First-principles data

| formula | symmetry | case | method | remark | result |
|---|---|---|---|---|---|
| GaN | - | complex formed by Fe at the Ga position and a vacancy on the N sublattice (FeGa–VN), charge +3, spin 5/2, about C3v symmetry, nucleus: Ga with 4 N at 1.91 to 2.00 Å and 1 Fe at 2.71 Å, 2.71 Å from the atom with the most spin, mean of 3 alike | HSE06 | - | local spin population from Voronoi analysis 0.002 electrons; integrated p spin density inside the atomic PAW sphere -0.002 electrons; d-orbital spin population in the atom's PAW sphere 0.006 electrons |
| Si | - | complex formed by a substitutional Au impurity and a substitutional C impurity (AuSi–CSi), charge 0, spin 1/2, about Cs symmetry, nucleus: Si with 4 Si at 2.35 to 2.38 Å, 5.86 Å from the atom with the most spin, mean of 2 alike | DD-PBE0 on HSE06 geometries | - | local spin population from Voronoi analysis 0.034 electrons |
| α-quartz SiO2 | - | complex formed by Al at the Si position and Ge at the Si position (AlSi–GeSi), charge 0, spin 1/2, about C1 symmetry, nucleus: Si with 4 O at 1.59 to 1.62 Å, 3.5 Å from the atom with the most spin | DD-PBE0 on HSE06 geometries | HSE06, which gave the structure, may spread the hole too far | local spin population from Voronoi analysis -0.001 electrons |
| sinoite (Si2N2O) | - | Sb at the Si position (SbSi), charge 0, spin 1/2, about C1 symmetry, nucleus: Si with 1 O at 1.63 Å and 3 N at 1.69 to 1.72 Å, 3.07 Å from the atom with the most spin | HSE06 | - | local spin population from Voronoi analysis 0.005 electrons; PAW-sphere s spin population of the atom -0.001 electrons; d-orbital spin population in the atom's PAW sphere 0.003 electrons |
| β-Si3N4 | P63/m, No. 176 | Fe in an interstitial position (Fe_{i}), charge 0, spin 1, about S6 symmetry, nucleus: Fe with 6 N at 2.47 to 2.48 Å and 6 Si at 2.77 Å, part of the defect and with the most spin | r2SCAN on HSE06 geometries | - | local spin population from Voronoi analysis 2.188 electrons |
| HfSiO4 | I41/amd | vacancy of Hf, charge +1, spin 1/2, about C1 symmetry, nucleus: Hf with 8 O at 2.11 to 2.29 Å, 4.22 Å from the atom with the most spin | r2SCAN on HSE06 geometries | the state is in doubt | local spin population from Voronoi analysis 0.000 electrons |
| monoclinic HfO2 | P21/c, No. 14 | complex formed by N at the O position and Si at the Hf position (NO–SiHf), charge +2, spin 1/2, on the O site with 3 Hf at a mean 2.08 Å, about C1 symmetry, nucleus: Hf with 7 O at 2.03 to 2.28 Å, 4.37 Å from the atom with the most spin | HSE06 | - | local spin population from Voronoi analysis 0.003 electrons; d-orbital spin population in the atom's PAW sphere 0.003 electrons |
| 3C-SiC | - | carbon–silicon divacancy (VC–VSi), 3C polytype, charge -1, spin 1/2, about Cs symmetry, nucleus: Si with 4 C at 1.83 to 1.91 Å, 1.83 Å from the atom with the most spin | DD-PBE0 on HSE06 geometries | - | local spin population from Voronoi analysis 0.007 electrons |
| cubic diamond (C) | - | substitutional Cl impurity (ClC), charge +2, spin 1/2, about C3v symmetry, nucleus: C with 4 C at 1.52 to 1.55 Å, 2.28 Å from the atom with the most spin, mean of 3 alike | r2SCAN on HSE06 geometries | - | local spin population from Voronoi analysis 0.026 electrons |
| zinc-blende Si0.5Ge0.5 | F-43m, No. 216 | Si interstitial (Si_{i}), an ordered alloy, charge +1, spin 1/2, about C1 symmetry, nucleus: Si with 1 Si at 2.34 Å and 3 Ge at 2.40 to 2.41 Å, 3.39 Å from the atom with the most spin | HSE06 | this charge is never the stable one; sensitive to the k-mesh | local spin population from Voronoi analysis 0.026 electrons; PAW-sphere s spin population of the atom 0.003 electrons; integrated p spin density inside the atomic PAW sphere 0.001 electrons; d-orbital spin population in the atom's PAW sphere 0.003 electrons |
| InGaZnO4 | P2/m | N on O's site next to Sn on Ga's site, Ga and Zn ordered in rows, charge +1, spin 1/2, on the O site with 2 Ga and 2 Zn at a mean 2.03 Å, about C1 symmetry, nucleus: Sn with 4 O at 1.96 to 2.14 Å and 1 N at 2.03 Å, part of the defect, 2.03 Å from the atom with the most spin | HSE06 | - | local spin population from Voronoi analysis -0.007 electrons; PAW-sphere s spin population of the atom -0.008 electrons; integrated p spin density inside the atomic PAW sphere -0.010 electrons; d-orbital spin population in the atom's PAW sphere 0.004 electrons; f component of the site's PAW-sphere spin magnetisation 0.006 electrons |
| GaAs | - | complex formed by O at the As position and a vacancy on the Ga sublattice (OAs–VGa), charge -1, spin 1/2, about Cs symmetry, nucleus: Ga with 4 As at 2.43 to 2.48 Å, 2.43 Å from the atom with the most spin, mean of 2 alike | PBEsol on HSE06 geometries | - | local spin population from Voronoi analysis 0.010 electrons |